With DFT-PBEsol, we obtain for PtNi3Cu2Al4 [P3m1] a ΔEf of -0.44 eV atom⁻¹.
Calculations on Mo₄Cr₅ [No. 139] with SevenNet-0 (machine-learned potential) yield a ΔEf of 0.03 eV atom⁻¹.
With DFT-PBEsol, we obtain for a (001)-oriented surface of YCuS₂ [No. 19] (12.4 Å film) an electron affinity χ of 4.42 eV.
Calculations on the (010) surface of NbW2Mo3 [Cmmm] (9.5 Å film) with r2SCAN+SOC yield a work function φ of 3.89 eV.
Calculations on SiO₂ [No. 1] with DFT-HSE06 yield a calculated largest Eg near the Fermi energy of 7.548 eV and a calculated energy of the lowest unoccupied state relative to the highest occupied state of 7.548 eV. When SiO2 (hexagonal, P3121) is measured, the band gap is 8.9 eV (direct).
Calculations on Ti_Al in B2 IrAl [No. 221] (1 in 16) with DFT-r2SCAN (remark: doubtful: the average over energy may be far from the value at the Fermi level itself, and can even change the other way) yield an average DOS within approximately ±0.4 eV of the Fermi level of 0.423 states/eV per atom.
With DFT-r2SCAN, we obtain for v_O⁰ in RuTlTeO₆ [No. 149] (27-atom cell, from the pure elements) (remark: doubtful: it includes the strain energy of another functional's geometry) a defect formation enthalpy ΔHf of 2.20 eV.
With r2SCAN-L, we obtain for a (100)-oriented surface of Au₂In [No. 36] (8.8 Å film) (remark: doubtful: it includes the strain energy of another functional's geometry) a γ_surf of 0.50 J m⁻².